an isolated Ge adatom on Cl-covered Si(111) (Cl bound 1:1 to the top-layer Si atoms) was studied in r2SCAN+rVV10 (remark: this method missed its lab check on barriers; the adatom is metastable, as it's lower once it enters or rearranges the surface; it may sink or react before it hops; may depend on the cell and k-mesh), where its Ed (hopping, easiest direction) equals 0.517 eV. Within RPBE//rev-vdW-DF2, Ru(Me-amd)2(CO)2 adsorbed on Al-terminated RuAl(100) precovered with 22.3 Ru per nm² (1.61 nm² cell, Me-amd: N,N'-dimethylacetamidinate) (remark: the same calculation in rev-vdW-DF2 missed its lab check on clean surfaces; an adsorbed state may be short-lived; the search may have missed a lower arrangement of the layer) is found to have an adsorption energy E_ads (negative = bound) of -2.87 eV. Within PBEsol with a finer k-mesh on r2SCAN+rVV10 geometries, wurtzite ZnO(0001) sandwiched between short-circuited Zr(0001) electrodes (8 cation monolayers (ML), hcp Zr lattice-matched to the film by strain, one domain) (remark: the same calculation in HSE06 missed its lab check; an interface reacted; sensitive to the k-mesh; a band edge is near the Fermi level in r2SCAN+rVV10, so carriers may spill into the film) is found to have a conduction-band offset from the electrode Fermi level (P away from the interface) of -0.50 eV, a Φn (P pointing toward the interface) of -0.45 eV, a p-type Schottky barrier with polarisation pointing away from the interface of 1.21 eV and a Schottky barrier for holes ΦBp (P toward the contact) of 1.16 eV. An O atom (bonded to 3 In and 1 Ga; 3.24 Å from the defect) at interstitial H (charge +1; as a hydroxyl; nearest metals Zn at 2.6 Å, Ga at 2.8 Å, In at 2.8 Å, In at 2.8 Å and Ga at 2.9 Å) in amorphous In-Ga-Zn-O (In:Ga:Zn = 2:1:3) was studied in HSE06 on r2SCAN geometries (remark: such values missed their lab check; a learned potential made the glass; includes a lasting rearrangement of the glass), where its ¹⁷O NMR quadrupolar coupling parameter C_Q equals 3.32 MHz. An As monovacancy in AlAs (N↑ − N↓ equivalent to 0 μB at q = +1 and 1 μB at q = 0) was studied in r2SCAN (remark: one charge is never the lowest (negative U); the carrier changes its orbital on the way; such barriers missed their lab check, and real ones can be far lower), where its Marcus electron-capture barrier, q = +1 equals 0.01 eV and its Marcus barrier for hole capture in charge state 0 equals 0.19 eV. The band of the C-H stretch of CH3 bonded to N (the lower in wavenumber of 2 such; 2 modes per cell) at the reacting site before the step NMe2* + H* → HNMe2 (earlier: HNMe2 dissociates at a bond to H) on bare molybdenum (110) substrate (simulation cell of 1.1 nm²) was studied in PBEsol (remark: such values missed their lab check in r2SCAN+rVV10), where its intensity-weighted ⟨ν̃_harm⟩ equals 2753 1/cm. Within HSE06, the complex formed by Al at a substitutional site and S at a substitutional site in C (No. 227) (lowest formation energy configuration for each q) is found to have a thermodynamic transition level ε(0/-1) relative to the valence band maximum at a hydrostatic volumetric strain of -1.5% of 4.542 eV, a thermodynamic transition level ε(0/-1) relative to the valence band maximum at a hydrostatic volumetric strain of +1.5% of 4.468 eV, an ε(0/-1) − E_VBM at -2% (001) biaxial strain, lowest-energy orientation of 4.326 eV, an ε(0/-1) − E_VBM at +2% (001) biaxial strain, lowest-energy orientation of 3.929 eV, a Fermi level above EV at which the stable charge state changes between 0 and -1, for the lowest-energy defect orientation at -1% strain under uniaxial stress along [110] of 4.412 eV and a Fermi level above EV at which the stable charge state changes between 0 and -1, for the lowest-energy defect orientation at +1% strain under uniaxial stress along [110] of 4.243 eV. Within optB86b-vdW on r2SCAN geometries, Ag replacing N in Ta4N3 (No. 139) (ordered-vacancy NaCl-type structure, most stable of the symmetry-inequivalent sites) (remark: not checked against measurements) is found to have an Ag impurity formation energy, referenced to bulk Ag and N2 of 8.77 eV. ZnEt2 adsorbed on bare Ge(111), with adatoms and rest atoms (2×2) (coverage 0.60 per nm², intact) was studied in r2SCAN+rVV10 (remark: at best metastable, as a reacted form is lower in r2SCAN+rVV10), where its deformation energy of the surface equals 0.01 eV, its adsorbate contribution to the deformation energy equals 0.09 eV, its E_int between the deformed adsorbate and surface equals -0.80 eV and its change in nonlocal dispersion energy on adsorption equals -0.37 eV. Within ωB97X-D3(BJ), the transition state of the gas-phase insertion Ti(N(CH3)2)2Cl2 + SiF2 → Ti(N(CH3)2)2(SiClF2)Cl (reaction path with spin multiplicity 1) is found to have a r_Ti–Cl (breaking bond) of 2.38 angstrom, a Mayer bond order of the breaking Ti–Cl bond of 0.72, an incipient Ti–Si bond distance of 2.80 angstrom, a Mayer bond order of the forming Ti-Si bond of 0.47, an incipient Si–Cl bond distance of 2.53 angstrom and a Mayer bond order of the forming Si-Cl bond of 0.43. The complex formed by F replacing S and O replacing S in 2H-MoS2 (No. 194) (2H polytype, at the measured lattice, charge +1, C3v symmetry, atom: the defect's O, with 3 Mo and 1 F as neighbours) was studied in r2SCAN, where its single-atom spring constant k_max along the stiffest direction with all other atoms clamped equals 15.9 eV/Å², its second-largest eigenvalue of the single-atom Hessian (all other atoms frozen) equals 14.2 eV/Å² and its smallest eigenvalue of the on-site force-constant matrix with all other atoms held fixed equals 14.1 eV/Å². Within r2SCAN on HSE06 geometries, the complex formed by S replacing O and Y replacing Hf in monoclinic HfO2 (charge 0, spin 1/2, on the O site with 3 Hf at a mean 2.08 Å, about C1 symmetry, nucleus: O with 3 Hf at 2.11 to 2.24 Å and 1 Y at 2.32 Å, 2.92 Å from the atom with the most spin) (remark: this charge is never the stable one; in a test radical the isotropic part was over 25% off the all-electron value) is found to have a Fermi contact hyperfine coupling a_iso of ¹⁷O of -14.9 MHz and an A_dip(¹⁷O) (A∥ = A_iso + 2A_dip) of -6.33 MHz. Within PBEsol at r2SCAN's lattice, B on Si's site next to P on Si's site in Si2N2O (Cmc21) (charge 0, C1 symmetry, local vibrational mode: the highest of 2, mainly a stretch of O-P) (remark: its lab check passed, but had no case like this; may lie within the host's longitudinal optical band) is found to have a vibrational frequency in the harmonic approximation of 1203 1/cm. An O atom (bonded to 2 In and 1 Ga; 3.88 Å from the defect) at interstitial H (charge -1; as H on metal; nearest metals In at 1.8 Å, Ga at 1.9 Å, Ga at 2.6 Å, In at 2.7 Å and Ga at 3.2 Å) in a-InGaO (In:Ga = 1:2) was studied in r2SCAN (remark: such values missed their lab check; a learned potential made the glass; usually not the lowest form at this charge), where its ¹⁷O NMR quadrupolar coupling parameter C_Q equals 6.24 MHz and its EFG tensor asymmetry equals 0.59. The complex formed by Cl replacing O and Si replacing Zr in monoclinic ZrO2 (No. 14) (charge -1, on the O site with 3 Zr at 2.05 to 2.16 Å, atom: Zr with 6 O at 2.09 to 2.33 Å and 1 Cl at 2.76 Å, 2.8 Å from the defect) was studied in HSE06 ΔSCF on r2SCAN geometries (remark: such values missed their lab check, which had only other elements), where its Zr 3d core-level shift relative to the perfect crystal equals -0.50 eV. Within BEEF-vdW on rev-vdW-DF2 geometries, an ordered monolayer of C6H6O (R-OH → RO* + ½ H2, R = phenyl) on adsorbate-free Au(111) surface (molecules packed at 3.92 per nm², 2 to a cell) (remark: this kind of calculation missed its lab check; such changes were mostly too negative; without the herringbone reconstruction) is found to have a coating-induced work function change of -0.40 eV. Within r2SCAN ΔSCF on r2SCAN+rVV10 geometries, an I atom (in H2ISi; bonded to Si, and to Ti of the surface) of reacted SiH2I2 (split into H2ISi (on O and Ti) and I (on Ti)) on bare, unpassivated (101) surface of the anatase polymorph of TiO2 (0.86 nm⁻² coverage) (remark: not checked against measurements; other products may be lower) is found to have an I 3d5/2 binding energy shift relative to I bonded to Si in gas-phase SiH2I2 of -1.01 eV, an initial-state contribution to the iodine 3d5/2 chemical shift from iodine bonded to silicon in SiH2I2 vapour of 0.27 eV and a screening contribution to the I 3d5/2 binding energy shift with respect to I bound to Si in gaseous SiH2I2 of -1.28 eV. A Zn atom (with a share of the trapped electrons; neighbours O at 1.95 and 2.10 Å; nearest metal Zn at 2.48 Å; 1.43 Å from the defect) at an O vacancy (charge 0; the missing O was bonded to 1 Ga and 3 Zn; nearest metals Zn at 1.4 Å, Zn at 1.8 Å, Zn at 2.1 Å, Ga at 2.2 Å and Ga at 3.5 Å) in a-GaZnO (Ga:Zn = 1:1) was studied in r2SCAN (remark: not checked against measurements; a learned potential made the glass; with the core hole its sign may differ), where its initial-state chemical shift of the Zn 1s binding energy from its mean in the defect-free film equals 0.99 eV and its initial-state Zn 1s core-level binding energy shift relative to the same atom in the defect-free structure equals 0.83 eV. Fe replacing Hf in zircon-type HfSiO4 (charge -2, spin 2, about D2d symmetry, nucleus: O with 1 Si at 1.60 Å, 1 Hf at 2.15 Å and 1 Fe at 2.16 Å, 2.16 Å from the atom with the most spin, mean of 4 alike) was studied in PBEsol on HSE06 geometries (remark: the sign means little, as η is near 1), where its ¹⁷O CQ equals -2.47 MHz. Interstitial Ag in α-Al2O3 (No. 167) (charge +1, atom: Al with 6 O at 1.82 to 2.08 Å and 1 Ag at 2.25 Å, 2.3 Å from the defect) was studied in HSE06 ΔSCF on r2SCAN geometries (remark: such values missed their lab check, which had only other elements; metastable, as the same atoms form a lower defect), where its Al 2p core-level shift relative to the perfect crystal equals 0.69 eV. a near-interfacial In DB backed by one O and two P in the Al2O3/InP(001) heterostructure (In-terminated substrate) (0.5 Å into the InP from interface 1, the upper cation-terminated (001) face of InP against Al2O3, total charge 0, reaction: In• + HF → In-F + H) was studied in r2SCAN (remark: one path at one site in one model; the released atom ends up bonded, not free; an end point may not be fully relaxed; more than one step, with one saddle converged; the path dips below its start; only H's modes are counted; not checked against measurements), where its forward-barrier shift from zero-point motion with hydrogen equals -0.193 eV, its zero-point energy of the transition state minus that of the reactant state, with deuterium equals -0.136 eV, its zero-point correction to the reverse barrier with hydrogen equals -0.117 eV, its ZPE correction to the reverse activation energy (D) equals -0.082 eV, its ΔZPE of reaction for H equals -0.076 eV and its ΔZPE of reaction for D equals -0.054 eV. Within r2SCAN, an O atom (bonded to 2 Ga and 2 Zn; to 1 Ga and 2 Zn without the defect; 2.85 Å from the defect) at an O vacancy holding one H (charge -1; as H on metal; the missing O was bonded to 2 Ga and 2 Zn; nearest metals Ga at 1.8 Å, Zn at 2.2 Å, Ga at 2.4 Å, Zn at 3.3 Å and Ga at 3.6 Å) in amorphous In-Ga-Zn-O (In:Ga:Zn = 1:3:2) (remark: not checked against measurements; a learned potential made the glass; metals trap two of the electrons, and in HSE06 such forms are almost never as stable as charge +1; without the cell's charged background, about 0.2 eV higher per unit of positive charge; with the core hole its sign may differ) is found to have an initial-state chemical shift of the O 1s binding energy from its mean in the defect-free film of 0.38 eV and an initial-state O 1s core-level binding energy shift relative to the same atom in the defect-free structure of 0.09 eV. the reaction Ru(MeCp)2* + O* → Ru(MeCp)* + cyclo[C(CH3)(O)CHCHCHCH]* on Ru(0001) precovered with 7.5 O per nm² (A = 1.59 nm²) was studied in harmonic transition-state theory on r2SCAN+rVV10//rev-vdW-DF2 (remark: the same calculation in rev-vdW-DF2 missed its lab check on clean surfaces' barriers; only an estimate, as no saddle converged; may be too fast, as any rise to the separated fragments isn't counted), where its 200 °C forward rate constant per site at unit coverages, log10(k/s⁻¹) equals -11.3, its 300 °C forward rate constant per site at unit coverages, log10(k/s⁻¹) equals -7.1 and its 400 °C forward rate constant per site at unit coverages, log10(k/s⁻¹) equals -4.0. the gas-phase dissociation RhCp(NCMe) → Rh(NCMe) + Cp (NCMe: acetonitrile) was studied in B2GP-PLYP-D3(BJ)//ωB97X-D3(BJ) (remark: not checked against measurements), where its bond strength (BDE, 0 K) equals 3.90 eV.